According to PBEsol, monoclinic ZnH4O2Br2 (C2/m) has a Zn-site bond length averaged over the 2 nearest neighbours of 2.024 Å.
At the r2SCAN+rVV10 level, ZnC2N2S2 (C2/m) shows a Zn-site bond length averaged over the 2 nearest neighbours of 1.952 Å.